Computed values

Task: estimate the r2SCAN result for ThOs$_4$As$_{12}$ (Im-3).
Answer: shear modulus 104 GPa, Young's modulus 254 GPa, Poisson ratio 0.22, density 10 g/cm³, hydrostatic bulk modulus 149 GPa and universal anisotropy index 0.07

Q: What does r2SCAN give for LaY$_5$Al$_3$ (P-62m)?
A: The shear modulus is 31.9 GPa, the Young's modulus is 79.9 GPa, the Poisson ratio is 0.25, the density is 4.50 g/cm³, the hydrostatic bulk modulus is 53.2 GPa and the universal anisotropy index is 0.23.